Simulation summary

## bare Al(111), surface Al atom (bonded to 9 Al, and to O of the adsorbate; 0.1 Å above the adsorbate-free surface's top heavy atom; one of 2 alike) beside reacted CO2 (split into O (on Al) and CO (on Al)), coverage 0.91 per nm²
PBEsol ΔSCF on r2SCAN+rVV10 geometries results
remark: its lab check passed, but had no case like this; other products may be lower
BE(Al 2p3/2) relative to the Fermi edge with single-line experimental calibration: 73.10 eV
Al 2p3/2 relative binding energy (substrate line set to zero): 0.46 eV

## (100)-oriented Si slab with a 2×1 reconstruction and every dimer atom singly terminated by Cl, one impact of a neutral 5 eV Cl atom, along the normal, straight-in line passing 1.91 Å from Si (z = −1.2 Å) and 0.14 Å from Si (z = −2.5 Å), z from the top, slab at 0 K, depth convention positive below the host's highest atom
r2SCAN molecular dynamics results
remark: one trajectory, not a mean
depth of the incident particle at 299.7 fs: 0.28 Å